Calculated properties

Formula & Space group & Case & Theory & Remark & Result \\
\hline
moly disilicide & I4/mmm & In$_\text{Mo}$, chemical potentials bounded by the elemental phases or spontaneous vacancy formation, competing compounds not considered & r2SCAN meta-GGA & not checked against measurements; may not be converged with the cell's size & solution energy (Mo-rich, In from bulk In) 5.64 eV; solution energy (Si-rich, In from bulk In) 4.23 eV \\
monoclinic (P21/c) ZrO2 with In on 6.25% of the cation sites and compensating vacancies on 1.56% of the O sites & - & clamped to the polar phase's (001) plane at +2% biaxial strain, in its own lowest orientation, one quasi-random Zr30In2O63 cell & DFT (PBEsol) & not checked against measurements & energy relative to the polar Pca21 film -79.0 meV per formula unit \\
ZrCl$_4$ on Si-H- and NH-terminated β-Si$_3$N$_4$(0001) (6.0 and 6.0 per nm², respectively) & - & non-dissociative adsorption, θ = 0.67 nm⁻² & r2SCAN+rVV10 & not checked against measurements & adsorption energy (negative if bound) -0.67 eV \\
hafnium orthosilicate & I4$_1$/amd & Mn$_\text{Hf}$, charge -1, spin 2, about C2v symmetry, nucleus: O with 1 Si at 1.64 Å, 1 Mn at 1.97 Å and 1 Hf at 2.28 Å, 1.97 Å from the atom with the most spin, mean of 2 alike & r2SCAN on HSE06 geometries & - & net spin on the atom (in its Voronoi cell) -0.005 electrons \\
splitting of surface-bound SiHN(CH$_2$CH(CH$_3$)(O))(CH$_3$)$_2$ into surface-bound SiN(CH$_2$CH(CH$_3$)(O))(CH$_3$)$_2$ and one hydrogen adatom on the (111) face of nickel & - & - & optB88-vdW//rev-vdW-DF2 & the same calculation in rev-vdW-DF2 missed its lab check & activation barrier from the adsorbed reactant 0.37 eV \\
diamond C(111):H surface (one H per top-layer C) & - & band of the C-H stretch of CH bonded to three C (the lower in wavenumber of 2 such; one mode per cell) at the reacting site after the step C-H* + Hf(NMe2)4 → C-Hf(NMe2)3* + HNMe2, in-plane cell area of 0.9 nm² & DFT (PBEsol) & the product may have lower forms & mean length of the stretching bonds 1.123 Å \\
W$_{60}$Si$_{15}$N$_{25}$ in amorphous form & - & static configuration from a melt quench & LDA + Kubo-Greenwood on PBEsol geometries & the same calculation in r2SCAN missed its lab check on glasses; quenched so fast that a real film may be bonded otherwise; a learned potential made the glass & residual resistivity 181 μΩ cm \\
α-quartz SiO2 & P3221 & N on O's site next to interstitial Li, charge +1, spin 1/2, about C1 symmetry, nucleus: Si with 3 O at 1.60 to 1.61 Å and 1 N at 1.73 Å, 1.73 Å from the atom with the most spin & HSE06 hybrid DFT & the isotropic part lacks core polarization & principal ²⁹Si hyperfine value (smallest in size) 33.4 MHz; principal ²⁹Si hyperfine value (middle in size) 34.9 MHz; principal ²⁹Si hyperfine value (largest in size) 35.4 MHz \\
amorphous In-Ga-O with In:Ga = 1:1 & - & O atom (bonded to 3 In and 1 Ga at 1.84 to 2.32 Å), defect-free, melt-quenched sample 7 & r2SCAN meta-GGA & such values missed their lab check; a learned potential made the glass & quadrupole coupling C_Q of ¹⁷O -1.98 MHz; field-gradient asymmetry η 0.65 \\
elemental silicon & Fd$\bar{3}$m & 90° Shockley partial dislocation with an Zn interstitial, Burgers vector 1/6⟨112⟩, line along ⟨110⟩, glide plane (111), core structure: glide set, with the single-period reconstruction, one defect per 15.4 Å of line & dielectric-dependent r2SCAN hybrid on r2SCAN geometries & the same calculation in r2SCAN missed its lab check; the clean core has a lower form, which was corrected for & binding energy to the dislocation (positive if they attract, Fermi level at mid-gap, charge 0 at the core and +1 in the bulk) 0.94 eV \\
cubic boron nitride & - & C$_\text{B}$, total magnetic moment 1 μB for q = 0 and 0 μB for q = -1 & r2SCAN meta-GGA & one charge is never the lowest (negative U) & mass-weighted displacement ΔQ between the charge states (0/-1) 2.21 amu^½ Å; largest displacement of an atom between the charge states (0/-1) 0.49 Å \\
unsupported (011) nanosheet comprising 3 cationic layers of antipolar Pbca-Hf$_{0.5}$Zr$_{0.5}$O$_2$ & - & indices in the a, b, c = 10.0, 5.2, 5.1 Å setting, Hf/Zr alternating plane by plane, adsorbate-free & PBEsol on r2SCAN+rVV10 geometries & not checked against measurements; the film left that phase as it relaxed, and what it became depends on the search & magnitude of the difference between its faces' vacuum levels 0.02 eV \\
vitreous In$_2$O$_3$ & - & reaction In-O + H2 → In-H + H-O of one molecule with one In-O bond, one typical reaction site, bond length 2.11 Å, first shell of the attacked In: 5 O, of the leaving O: 4 In at 99°, 117° and 126° to the bond & r2SCAN+rVV10 & a learned potential made the glass; other bonds change too & zero-point correction to the energy of the molecule beside the bond before it reacts (relative to the free gas and the empty glass) 0.21 eV \\
monoclinic gallia & - & Sn$_\text{Ga}$-Fe$_\text{Ga}$, charge +1, spin 5/2, on the Ga site with 6 O at a mean 2.00 Å and the Ga site with 6 O at a mean 2.00 Å, about C1 symmetry, nucleus: O with 2 Ga at 1.84 Å and 1 Fe at 1.93 Å, 1.93 Å from the atom with the most spin & HSE06 hybrid DFT & - & principal ¹⁷O hyperfine value (smallest in size) -12.7 MHz; principal ¹⁷O hyperfine value (middle in size) -16.0 MHz; principal ¹⁷O hyperfine value (largest in size) -20.3 MHz; core-polarization part of the isotropic ¹⁷O hyperfine coupling 3.12 MHz \\
SiFCH$_3$(a) → CH$_3$(a) + SiF(a) on the platinum (111) surface & - & - & optB88-vdW//rev-vdW-DF2 & not checked against measurements & reaction energy (each species adsorbed separately) -0.18 eV \\
aqueous etch step in which F⁻ breaks the Si-O bond of Si(OH)F$_2$-OH & - & 3 additional explicit H₂O, etchant at 1 mol L⁻¹, associative reaction path & PBE0-D3(BJ)/SMD//B3LYP-D4 & this method missed its lab check & Gibbs energy barrier at 25 °C (largest rise from the reactants or any minimum reached first) 72.8 kJ/mol; log10 of the Eyring rate per bond in s⁻¹ (25 °C, 1 mol/L of etchant) 0.0 \\
amorphous In-Zn oxide (In:Zn = 5:1) & - & O atom (bonded to 4 In at 2.14 to 2.27 Å), defect-free, quenched sample 3 & HSE06 on r2SCAN geometries & such values missed their lab check; a learned potential made the glass & quadrupole coupling C_Q of ¹⁷O 1.89 MHz \\
4H-carborundum & - & Mg$_\text{Si}$-C$_\text{Si}$, 4H polytype, charge -1, spin 1/2, on the quasi-cubic site of Si and the quasi-cubic site of Si, about C1 symmetry, nucleus: C with 4 Si at 1.88 to 1.90 Å, 2.91 Å from the atom with the most spin & PBEsol on HSE06 geometries & - & isotropic ¹³C hyperfine coupling a 9.00 MHz; axial ¹³C hyperfine coupling b (A∥ = a + 2b) 4.87 MHz; net spin on the atom (in its Voronoi cell) 0.045 electrons \\
a-InGaZnO (In:Ga:Zn = 3:2:1) & - & O atom (bonded to 2 In, 1 Ga and 1 Zn; 3.94 Å from the defect) at an O vacancy holding one H (charge -1; as H on metal; the missing O was bonded to 2 In, 1 Ga and 1 Zn; nearest metals Ga at 1.9 Å, Zn at 2.1 Å, In at 2.2 Å, In at 2.4 Å and In at 3.6 Å) & LAK on r2SCAN geometries & such values missed their lab check; a learned potential made the glass; it may ionize in a larger cell; metals trap two of the electrons, and in HSE06 such forms are almost never as stable as charge +1 & quadrupole coupling C_Q of ¹⁷O -4.16 MHz \\
amorphous Ga-Zn-O with Ga:Zn = 1:1 & - & Ga atom (neighbours O at 1.84, 1.84 and 1.87 Å; nearest metal Ga at 3.02 Å; 2.84 Å from the defect) with the most spin in its sphere at an O vacancy holding one H (charge 0; as H on metal; the missing O was bonded to 2 Ga and 2 Zn; nearest metals Zn at 1.8 Å, Ga at 2.1 Å, Zn at 2.6 Å, Ga at 2.8 Å and Zn at 3.1 Å) & LAK on r2SCAN geometries & a learned potential made the glass; it may ionize in a larger cell; this form is never the stable one in HSE06 & net s spin on the atom (in its PAW sphere) 0.133 electrons; net p spin on the atom (in its PAW sphere) 0.091 electrons; net d spin on the atom (in its PAW sphere) 0.001 electrons \\
amorphous In-Ga-Zn oxide (In:Ga:Zn = 1:3:6) & - & O atom (bonded to 1 In, 1 Ga and 2 Zn at 1.85 to 2.32 Å), defect-free, quenched sample 7 & r2SCAN meta-GGA & such values missed their lab check; a learned potential made the glass; the sign means little, as η is near 1 & quadrupole coupling C_Q of ¹⁷O 3.17 MHz; field-gradient asymmetry η 0.95 \\
reaction SiH$_3$N(C(CH$_3$)(NCH$_3$))(CH$_3$)* → Me-amd* + SiH$_3$* on Ni/Si-terminated NiSi(010) (axes b < a < c) & - & Me-amd: N,N'-dimethylacetamidinate & r2SCAN+rVV10//rev-vdW-DF2 & not checked against measurements; a pose with a barely broken bond is lower & reaction energy (each species adsorbed separately) -0.96 eV \\
monoclinic ZrO2 & P21/c & Tc on Zr's site, net spin 1 μB at charge +2 and 2 μB at charge +1 & r2SCAN meta-GGA & the host also self-traps holes; such barriers missed their lab check, and real ones can be far lower & classical capture barrier from the configuration-coordinate curves (hole capture at charge +1) 0.00 eV; Marcus capture barrier (hole capture at charge +1) 0.00 eV \\
isolated ZnO(0001) slab of 6 cation planes built from the P6_3mc wurtzite phase & - & 1 each of F⁻ and H⁺ adsorbed on the positive and negative surfaces, respectively, per 2×2 cell of 36 Å² & r2SCAN+rVV10 & not checked against measurements & effective coordination number in cation layer 1 (counted from the polarization's positive face) 3.5; effective coordination number in cation layer 2 (counted from the polarization's positive face) 3.8; effective coordination number in cation layer 3 (counted from the polarization's positive face) 3.8; effective coordination number in cation layer 4 (counted from the polarization's positive face) 3.8; effective coordination number in cation layer 5 (counted from the polarization's positive face) 3.8; effective coordination number in cation layer 6 (counted from the polarization's positive face) 3.7 \\
N on O's site in amorphous InGaZnO4 of low density (4.75 g/cm³) & - & at an O site originally bonded to Ga at 1.84 Å, In at 2.04 Å, In at 2.11 Å & HSE06 hybrid DFT & a learned potential made the glass; not checked against measurements, and a related check on crystals missed; the RPA puts such levels lower in energy; one site in one model & transition level below conduction band (+1/-1) 0.59 eV \\
amorphous Ga-Zn oxide (Ga:Zn = 1:5) & - & Zn atom (with a share of the trapped electrons; neighbours O at 1.99, 2.01 and 2.09 Å; nearest metal Ga at 2.40 Å; 1.73 Å from the defect) at an O vacancy (charge 0; the missing O was bonded to 1 Ga and 3 Zn; nearest metals Ga at 1.4 Å, Zn at 1.7 Å, Zn at 2.0 Å, Zn at 2.3 Å and Zn at 3.4 Å) & r2SCAN meta-GGA & a learned potential made the glass & gain of s electrons in the atom's sphere (relative to the same atom without the defect) 0.09 \\
O-doped GaAlAs$_2$ (P-4m2, 3.12% of As sites substituted, 6.8×10²⁰ cm⁻³) & - & ordered alloy host, neutral dopants in a periodic supercell, lattice fixed at undoped r2SCAN values, C$_s$ site, without spin-orbit coupling & TASK on r2SCAN geometries & not checked against measurements & calculated band gap of the undoped host 1.996 eV \\
vitreous WO$_3$ & - & reaction W-O + NH3 → W-NH2 + H-O of one molecule with one W-O bond, at one 1.69 Å bond picked as typical, with the attacked W bonded to 6 O, and the leaving O to 1 W, at the transition state & r2SCAN+rVV10 & a learned potential made the glass; its cells are open ones, with large voids; the attacked bond doesn't fully break & imaginary wavenumber with the rest of the glass held still 1039 cm-1; distance from the attacked W to the leaving O 1.84 Å; distance from the attacked W to the molecule's N 2.15 Å; distance from the molecule's N to the transferred H 1.43 Å; distance from the leaving O to the transferred H 1.11 Å \\
diffusion of the pair of substitutional B and a vacancy on Si sites along the coincidence interface of tetragonal WSi2(110) with Ti-terminated TiN(111) & - & domain-matched at 4:9 surface unit cells, 0.2° twist, TiN carrying strains of 1.2% and 0.4% & RPBE & the same calculation in r2SCAN missed its lab check; an idealized interface & segregation energy from the same defect in bulk WSi2 (negative if bound) -1.16 eV \\
a-InGaZnO (In:Ga:Zn = 2:1:3) & - & In atom (bonded to 6 O; 3.59 Å from the defect) at an O vacancy holding one H (charge +1; as H on metal; the missing O was bonded to 2 In and 2 Zn; nearest metals Zn at 1.8 Å, In at 2.0 Å, In at 2.5 Å, Zn at 2.7 Å and In at 3.5 Å) & r2SCAN meta-GGA & such values missed their lab check, which had only other elements; a learned potential made the glass & quadrupole coupling C_Q of ¹¹⁵In -162 MHz; field-gradient asymmetry η 0.66 \\
Ga replacing Al near the interface between an Al$_2$O$_3$ overlayer and Al$_{0.25}$Ga$_{0.75}$N(0001) & - & 1.2 Å into the amorphous Al2O3 from interface 2, the N face, (000-1), of Al0.25Ga0.75N against Al2O3, at a site bonded to 1 N + 4 O, Fermi level at the VBM of Al0.25Ga0.75N, against α-Ga and fcc Al & HSE06 hybrid DFT & one site in one model; a hybrid's energy for a metal is a doubtful reference; not checked against measurements & formation energy (charge +1) 2.36 eV; formation energy (charge 0) 2.64 eV \\
C on Si's site near the interface of nitrided SiO2 on the polar faces of 4H-SiC & - & 1.1 Å into the 4H-SiC from interface 2, the C face, (000-1), of 4H-SiC against nitrided SiO2, at a site bonded to 2 C + 2 N & TASK & one site in one model; one charge is only metastable; its depth differs with its charge; the same calculation in HSE06 missed its lab check & transition level above valence band of 4H-SiC (-2/-4) 3.59 eV; transition level above valence band of 4H-SiC (-3/-4) 3.61 eV \\